tetragonal elemental tantalum (space group P42/mnm), interstitial helium (He_i) diffusion, He in 3-fold Ta coordination at the rate-determining saddle point for three-dimensional diffusion | r²SCAN | q_Bader(He): -0.21 e | QTAIM atomic basin volume of He: 4.0 Å3
single In atom adsorbed at an A-type, square-microfaceted step of Cu(111) | transition-state theory on RPBE with r2SCAN+rVV10's prefactor (remark: the same calculation in r2SCAN+rVV10 missed its lab check on barriers; the prefactor is assumed, and may be tenfold off) | push-out rate per path for descending the step at 25 °C: 140000 s⁻¹ | push-out rate per path for descending the step at 100 °C: 3.3e+06 s⁻¹ | push-out rate per path for descending the step at 250 °C: 1.2e+08 s⁻¹ | push-out rate per path for descending the step at 400 °C: 8.6e+08 s⁻¹
Si at the bcc W Σ5(001) twist boundary, substituted for W, areal solute concentration 1.99 atoms/nm² | r2SCAN + Landauer transport (remark: this method missed its lab check on pure metals' clean boundaries; may not be converged) | solute contribution to the specific grain boundary resistance: -0.36 fΩ m² | resistance-area product: 1.65 fΩ m² | mean reflection coefficient for electrons: 59.4 % | areal Landauer conductance: 0.3589 ×10¹⁵ S/m²
otherwise H-covered Si(110), band of the scissor of AsH2 bonded to Ge (one mode per cell) at the reacting site after the step AsH3(g) → AsH2* + H* (at two bonded surface atoms (bare Ge and bare Ge)), 1.3 nm² cell | rev-vdW-DF2 (remark: not checked against measurements; the product may have lower forms) | IR intensity per cell with the field normal to the surface: 0.0 km/mol
amorphous Ga-Zn oxide (Ga:Zn = 1:1), O atom (bonded to 1 Ga and 2 Zn; 2.84 Å from the defect) at an O vacancy holding one H (charge +1; as H on metal; the missing O was bonded to 1 Ga and 3 Zn; nearest metals Zn at 2.0 Å, Zn at 2.0 Å, Ga at 2.1 Å, Zn at 2.1 Å and Ga at 3.2 Å) | r²SCAN (remark: such values missed their lab check; a learned potential made the glass) | ¹⁷O NMR quadrupolar coupling parameter C_Q: 4.29 MHz | η (EFG): 0.72
Mg interstitial in hydrogenated amorphous silicon carbonitride (a-SiCN:H, 21 at.% H), EF at midgap | PBEsol on r2SCAN geometries (remark: not checked against measurements; the glass is a bond-switching model; no lower charge was tried; the guest binds to a flaw of the glass in some cells) | lowest-energy charge state: 0.00 e
C on Si's site with added H near the interface of nitrided SiO2 on the polar faces of 4H-SiC, interface 1 of nitrided SiO2 on Si-face 4H-SiC (0001), 3.2 Å into the 4H-SiC | HSE (remark: one site in one model; shallow levels aren't counted; the passivant doesn't stay bonded at the defect) | q(EF = E_VBM), 4H-SiC: 1 e | q at EF = E_CBM (4H-SiC): -1 e
a-InGaO (In:Ga = 2:1), O atom (bonded to 1 In and 2 Ga; 3.41 Å from the defect) at interstitial H (charge +1; as a hydroxyl; nearest metals Ga at 2.4 Å, In at 2.6 Å, Ga at 2.8 Å, Ga at 2.9 Å and In at 3.0 Å) | HSE06 on r2SCAN geometries (remark: such values missed their lab check; a learned potential made the glass) | ¹⁷O NMR quadrupolar coupling parameter C_Q: 5.27 MHz
low-cristobalite SiO2(101) (single-silanol coverage: 4.9 nm⁻²), band of the Si-O stretch of OH bonded to Hf and Si (one mode per cell) at the reacting site after the step Hf-O-H* + SiCl4 → Hf-O-SiCl3* + HCl (earlier: HfCl4 binds at O-H and loses Cl as HCl, then H2O replaces the grafted group's Cl with OH, releasing HCl (three times)), 1.6 nm² supercell | r2SCAN+rVV10 (remark: such values missed their lab check in r2SCAN+rVV10; the product may have lower forms) | harmonic vibrational frequency: 841 1/cm | vibrational wavenumber in the harmonic approximation with hydrogen exchanged for deuterium: 854 1/cm
cyclo[CH2CH2CH2CHCH] ring on Al-terminated D0₂₃-structured ZrAl3(110) | r2SCAN+rVV10//rev-vdW-DF2 (remark: the same calculation in rev-vdW-DF2 missed its lab check) | energy of adsorption (negative = exothermic): -0.99 eV | E_form using CH4 gas and H2 gas as references: 4.44 eV
Ru(0001) with hcp-site O at one-quarter-monolayer coverage in a (2×2) arrangement, band of the Ru-C stretch of CH3 bonded to Ru (one mode per cell) at the reacting site after the step Pt(MeCp)Me3 → Pt(MeCp)Me2* + Me*, 1.0 nm² supercell | rev-vdW-DF2 (remark: the product may have lower forms) | mean bond distance of the stretching bonds: 2.146 Å
fluorinated monoclinic-phase ZrO2(-111) in a rearranged configuration carrying F, with O atoms replaced at an areal density of 3.0 nm⁻², each by 2 F, reaction O(surface) + 2 HF(g) → 2 F(surface) + H2O(g), surface unit cell of 1.33 nm² | HSE06//r2SCAN+rVV10 (remark: not checked against measurements; a rebuilt layer, which a real surface needn't reach) | average ΔE of reaction over the coverage range from 2.3 per nm² to the present coverage: -0.85 eV
cubic boron nitride (space group F-43m), substitutional cobalt impurity at the boron site (Co_B), defect conc. 1E20/cm³, zero charge, 2 unpaired e⁻, temp. 300 K, relaxation-time approx. | r2SCAN + T-matrix and Boltzmann transport (remark: this method missed its lab check; leaves out scattering by the defect's spin or reorientation; rough, as its electronic state depends on the k-points; the force constants are rough) | phonon frequency at 50% cumulative lattice thermal conductivity: 9.9 THz | phonon mean free path (MFP) at which cumulative κ reaches 50% of the total: 73 nm
amorphous SiO2 with one OH group to six Si (modelled as Si36O75H6), reaction Si-O + CH3OH → Si-OCH3 + H-O of one molecule with one Si-O bond, at one 1.61 Å bond picked as typical, with the attacked Si bonded to 4 O, and the leaving O to 2 Si at an angle of 156° to the bond, before the molecule comes | r2SCAN+rVV10 (remark: the glass is a bond-switching model) | q_Bader(attacked Si): 3.27 e | Bader charge of the leaving oxygen: -1.63 e
EtOH adsorbed on β-Si3N4(10-10) with 4.5 NH2 and 4.5 NH per nm², intact molecule, surface coverage 0.76 nm^-2 | HSE06-D3//r2SCAN+rVV10 (remark: not checked against measurements) | adsorption energy, defined as E(adsorbate/surface) − E(surface) − E(free adsorbate): -0.80 eV
amorphous phase of In-Ga-Zn-O with 2:1:3 cation stoichiometry, Ga atom (with a share of the trapped electrons; neighbours O at 1.84, 1.92 and 1.95 Å; nearest metal In at 2.67 Å; 3.8 Å from the defect) at interstitial H (charge -1; as a hydroxyl; nearest metals In at 2.5 Å, In at 2.5 Å, Zn at 2.9 Å, In at 2.9 Å and Zn at 3.0 Å) | HSE06 on r2SCAN geometries (remark: such values missed their lab check; a learned potential made the glass; metals trap two of the electrons, and in HSE06 such forms are almost never as stable as charge +1; includes a lasting rearrangement of the glass; the sign means little, as η is near 1) | ⁷¹Ga C_Q: -15.3 MHz | η (EFG): 0.96